Computed values

formula; space group; system; functional; remark; highest optical phonon frequency at Γ [cm-1]
Ag2ZnGeTe4; I-4; -; MACE-MPA-0 (machine-learned potential); without LO-TO splitting; 182
Ba2Zn2BiSbF2; P4mm, #99; -; PBEsol; without LO-TO splitting; 230
YPt6B2; P6/mmm, #191; -; PBEsol; without LO-TO splitting; 651
InGaS2Se; Cm, #8; biaxial ε∥ = +1.5%, (001) plane; MACE-MPA-0 (machine-learned potential); without LO-TO splitting; 306